* monoclinic hafnium(IV) oxide (P21/c), Si-Si pair (Si_Hf–Si_Hf), charge -2: r2SCAN (remark: such values missed their lab check, which had only other elements) initial-state Hf 4f BE shift vs. pristine bulk (one atom, 2.7 Å from defect center) -0.10 eV, initial-state Hf 4f BE shift vs. pristine bulk (one atom, 4.3 Å from defect center) -0.60 eV